hexagonal-diamond Ge in P63/mmc, -2.4% biaxial strain in the (10-10) plane, other dimensions held; optB86b-vdW (remark: doubtful: the k-mesh, or the interpolation on it, may be too coarse); lowest ω_opt(Γ) (< 0 if imaginary) 36.96 cm^-1
NiAu2CdZn4 in R-3m; MACE-MPA-0 (machine-learned potential); lowest ω_opt(Γ) (< 0 if imaginary) 38.90 cm^-1
SnSSe, freestanding sheet; RPBE; lowest ω_opt(Γ) (< 0 if imaginary) 129.8 cm^-1
ordered CdTe0.75Se0.25 in P-43m, under biaxial strain of +3% in the (111) plane, other dimensions fixed; PET-OMAD-S (machine-learned potential); lowest ω_opt(Γ) (< 0 if imaginary) 38.58 cm^-1
CdGeTi2O6 in R3; DFT (PBE); lowest ω_opt(Γ) (< 0 if imaginary) 109.1 cm^-1
SnCa3Se4 in Pmmm; DFT (PBEsol); lowest ω_opt(Γ) (< 0 if imaginary) 61.37 cm^-1
ZnHg2Te3 in C2; DFT (r2SCAN); lowest ω_opt(Γ) (< 0 if imaginary) 26.29 cm^-1
B2 ZnAu in Pm-3m, (001)-plane biaxial strain: -3.6%; SevenNet-0 (machine-learned potential); lowest ω_opt(Γ) (< 0 if imaginary) 91.73 cm^-1
Sn2RbKO3 in R-3m, (0001)-plane biaxial strain: +1.6%; DFT (LDA); lowest ω_opt(Γ) (< 0 if imaginary) -83.32 cm^-1
ordered Sn0.25Ge0.25Si0.5O2 in P3m1; PET-OMat-S (machine-learned potential); lowest ω_opt(Γ) (< 0 if imaginary) -168.2 cm^-1
ordered AlAs0.25P0.75 in P-43m, (111)-plane biaxial strain: +0.75%; MACE-MPA-0 (machine-learned potential); lowest ω_opt(Γ) (< 0 if imaginary) 127.1 cm^-1
ScIn3C3 in P-6m2; PET-OMat-S (machine-learned potential); lowest ω_opt(Γ) (< 0 if imaginary) 45.41 cm^-1
ScAlO3 (scandium aluminate) in Imma; rigid-ion Morse (force field); lowest ω_opt(Γ) (< 0 if imaginary) 115.7 cm^-1
Mo2VSc in P2/m, (010)-plane biaxial strain: +3%; DFT (PBEsol); lowest ω_opt(Γ) (< 0 if imaginary) 121.0 cm^-1
SiC (silicon carbide) in P-6m2, under biaxial strain of +3.6% in the (0001) plane, other dimensions fixed; rev-vdW-DF2; lowest ω_opt(Γ) (< 0 if imaginary) 62.57 cm^-1
MoW2Se9 in Cmmm; PET-OMAD-S (machine-learned potential); lowest ω_opt(Γ) (< 0 if imaginary) -101.6 cm^-1